[r²SCAN] orthorhombic AtCl2Li3 in Imm2, #44: field gradient Vzz (At) = -17.5 ×10²¹ V/m², field gradient's asymmetry (At) = 0.99, field gradient Vzz (Cl) = -1.46 ×10²¹ V/m², field gradient's asymmetry (Cl) = 0.86, quadrupole coupling size (Cl) = 2.88 MHz, highest NQR line (Cl) = 1.61 MHz
[r²SCAN+rVV10] rhombohedral AsSnY2 in R-3m, #166: field gradient Vzz (Y) = -0.63 ×10²¹ V/m², field gradient's asymmetry (Y) = 0.00, field gradient Vzz (Sn) = -26.8 ×10²¹ V/m², field gradient's asymmetry (Sn) = 0.00, field gradient Vzz (As) = -0.11 ×10²¹ V/m², field gradient's asymmetry (As) = 0.00
[r²SCAN+rVV10 shifted to the HSE06 gap] triclinic C16H18Cu4I4N6 in P-1, #2: calculated onset above band gap = 0.03 eV, onset of direct absorption at 10 per μm = 2.47 eV, direct absorption at 589 nm = 0.82 per μm, efficiency of an ideal solar cell 0.5 μm thick by direct absorption = 22.9 %
[r²SCAN] ZrRh5As in P4/mmm: volume = 15.3 Å³/atom
[r²SCAN+U] triclinic Cr9O32P8 in P-1, #2: calculated band gap = 0.00 eV
[r²SCAN+U] monoclinic Li3MnO6Sb in C2, #5: electron density of states mass = 4.9 m_e, effective density of conduction states at 300 K = 2.7e+20 per cm³, distance to the next conduction band of its spin = 0.23 eV, hole mass = 5.6 m_e, hole density of states mass = 6.6 m_e, effective density of valence states at 300 K = 4.2e+20 per cm³
[r²SCAN+rVV10] tetragonal BiCaFS2 in P4/nmm, #129: distance to the next valence band = 0.00 eV
[r²SCAN] monoclinic GaGe2Ti8 in C2/m, #12: log moment slope with log volume = 3.28, hydrostatic bulk modulus = 108 GPa
[r²SCAN] orthorhombic O4Se3Sm4 in Amm2, #38: shear modulus = 35.6 GPa, Young's modulus = 94.7 GPa, Poisson ratio = 0.33, density = 7.09 g/cm³, hydrostatic bulk modulus = 91.4 GPa, universal anisotropy index = 4.1; vs expt.: O4Se3Sm4 (phase not stated): density = 7.08 g/cm³ (directly measured density)
[r²SCAN+rVV10] tetragonal Al2GeTe in I-42d, #122: gap slope with pressure = -27.6 meV/GPa, calculated gap slope with log volume = 1.58 eV, calculated least direct gap slope with log volume = 1.58 eV, hydrostatic bulk modulus = 57.4 GPa
[r²SCAN] tetragonal LaNiP2 in I-4m2, #119: mean Bader charge (La) = 1.61 e, mean Bader charge (Ni) = -0.07 e, mean Bader charge (P) = -0.77 e
[r²SCAN+rVV10] rhombohedral NbPo2 in R3m, #160: plasma frequency = 0.85 eV, rms Fermi velocity = 1.91 ×10⁵ m/s, resistivity times mean free path = 144 ×10⁻¹⁶ Ω m², lowest plasma frequency = 0.60 eV, highest plasma frequency = 0.95 eV, resistivity times mean free path along best axis = 112 ×10⁻¹⁶ Ω m²